MnNbO4 in P2/c; r2SCAN+U shifted to the HSE06 gap; nb(589 nm) 2.45; refractive index at 589 nm in a direction 25° from the a axis 2.71; index of refraction at 589 nm for light polarized 24° from the c-axis 2.97